We ran r²SCAN on wurtzite ZnO with 16.7% Sr on the cation sublattice (stress-free, one quasi-random Zn40Sr8O48 cell, uniform polarization reversal through the layered hexagonal structure) (remark: not checked against measurements) and found that its activation barrier for ferroelectric switching is 136.2 meV per formula unit, its energy of the polarization-reversed state with respect to the starting state, for a fixed dopant arrangement is 6.0 meV per formula unit and its Ps = ΔP/2 along the c axis is 75.5 μC/cm2. When HfO2 (Pca2₁) doped with Ti at 6.25% of the cation sublattice ((001) film at -2% biaxial strain, one quasi-random Hf30Ti2O64 cell, uniform polarization reversal through the tetragonal structure) is calculated with HSE06 on r²SCAN+rVV10 geometries (remark: not checked against measurements), the activation barrier for ferroelectric switching is 86.1 meV per formula unit. We ran r²SCAN on wurtzite AlN with La on 16.7% of the cation sites ((0001) film at -1% biaxial strain, one quasi-random Al40La8N48 cell, uniform polarization reversal through the layered hexagonal structure) (remark: not checked against measurements) and found that its activation barrier for ferroelectric switching is 458.9 meV per formula unit, its energy of the polarization-reversed state with respect to the starting state, for a fixed dopant arrangement is 11.3 meV per formula unit and its Ps = ΔP/2 along the c axis is 126.2 μC/cm2. We ran GGA-PBEsol on ZrO2, polar orthorhombic phase (Pca21) ((111) film at -3% biaxial strain, lowest unconstrained path found for polarization reversal in 32 formula units) (remark: not checked against measurements; the path passes a structure below both polar states) and found that its activation barrier for ferroelectric switching is 15.9 meV per formula unit. We ran HSE06 on r²SCAN+rVV10 geometries on Mg-doped polar orthorhombic ZrO2 (Pca2₁) with Mg on 3.12% of cation sites and charge-compensating vacancies on 1.56% of O sites ((001) film at -3% biaxial strain, one quasi-random Zr31MgO63 cell, uniform polarization reversal through the tetragonal structure) (remark: not checked against measurements) and found that its activation barrier for ferroelectric switching is 32.4 meV per formula unit. When Hf0.5Zr0.5O2 (Pca2₁) doped with Ge at 6.25% of the cation sublattice (stress-free, one quasi-random Hf15Zr15Ge2O64 cell, uniform polarization reversal with oxygen crossing the cation planes, through Pbcm) is calculated with HSE06 on r²SCAN+rVV10 geometries (remark: not checked against measurements), the activation barrier for ferroelectric switching is 196.4 meV per formula unit. We ran GGA-PBEsol on Bi-doped polar orthorhombic ZrO2 (Pca2₁) with Bi on 18.8% of cation sites and charge-compensating vacancies on 4.69% of O sites (stress-free, one quasi-random Zr26Bi6O61 cell, lowest unconstrained path found for polarization reversal in 32 formula units) (remark: not checked against measurements; a more distorted form of the stress-free polar phase is lower) and found that its activation barrier for ferroelectric switching is 57.3 meV per formula unit. When polar orthorhombic (Pca21) ZrO2 with Ba on 3.12% of the cation sites and compensating vacancies on 1.56% of the O sites ((001) film at -3% biaxial strain, one quasi-random Zr31BaO63 cell, uniform polarization reversal with the polar and spacer layers swapping roles) is calculated with r²SCAN (remark: not checked against measurements), the activation barrier for ferroelectric switching is 69.3 meV per formula unit, the energy of the polarization-reversed state with respect to the starting state, for a fixed dopant arrangement is 40.8 meV per formula unit and the Ps = ΔP/2 along the c axis is 57.3 μC/cm2.